First-principles data

tetragonal RuO2(101)/trigonal Nd2O2Se(0001) interface, lattice match 2 by r²SCAN+rVV10 → minimum atom–atom distance between film and substrate 1.98 Å, interface dipole 1.46 eV
cubic BP(110)/rhombohedral CuInO2(01-12) interface by r²SCAN+rVV10 → work of separation 1.84 J/m2, minimum atom–atom distance between film and substrate 1.49 Å, interface dipole 1.01 eV
K on CdS(0001) by r2SCAN → interfacial energy -2.07 J/m2
tetragonal CaMoO4(101)/hexagonal ZnO(10-10) interface by r²SCAN+rVV10 with HSE06 band edges → VBM of CaMoO4 relative to ZnO -1.16 eV, CBM of CaMoO4 relative to ZnO 1.13 eV
InAs0.5P0.5/InAs on InAs0.75P0.25(001) by HSE06 + SOC → CBM of InAs relative to InAs0.5P0.5 -0.235 eV, VBM of InAs0.5P0.5 relative to InAs -0.197 eV, computed bandgap of InAs0.5P0.5 0.740 eV, computed bandgap of InAs 0.308 eV
Rh2Si on an InAs(110) substrate by r²SCAN with HSE06 band edges (remark: this method failed a lab check: a barrier's change between two contacts on one III–V crystal; this method failed a lab check: a barrier's change between two nitrides or other such compounds on Si or Ge) → Schottky barrier height for electrons -0.531 eV, Schottky barrier height for holes 0.781 eV
OSc2Se2 (C2/m, monoclinic) by a fit to the RPA's screening (on r²SCAN's bands) → inverse range of the dielectric screening 1.27 Å⁻¹
orthorhombic CsS(010)/tetragonal MgH2(101) interface, lattice match 2 by r²SCAN+rVV10 with HSE06 band edges → VBM of CsS relative to MgH2 1.45 eV, CBM of CsS relative to MgH2 -0.723 eV
GaP/Ga0.6875Al0.3125P heterostructure, (001) orientation, at the in-plane lattice constant of AlP by HSE06 + SOC → CBM of Ga0.6875Al0.3125P relative to GaP -0.148 eV, VBM of GaP relative to Ga0.6875Al0.3125P 0.194 eV, computed bandgap of GaP 2.15 eV, computed bandgap of Ga0.6875Al0.3125P 2.19 eV
cubic InSb(110)/monoclinic HgCdO2(100) interface by r²SCAN+rVV10 with HSE06 band edges → VBM of InSb relative to HgCdO2 1.93 eV, CBM of InSb relative to HgCdO2 0.173 eV
cubic Bi4Ge3O12(100)/cubic PbTe(100) interface by r²SCAN+rVV10 with HSE06 band edges → VBM of Bi4Ge3O12 relative to PbTe -2.39 eV, CBM of Bi4Ge3O12 relative to PbTe 1.80 eV
a-AlTaO4/GaN interface by r²SCAN with hybrid band edges (remark: a learned potential made the glass) → VBM of GaN relative to AlTaO4 1.26 eV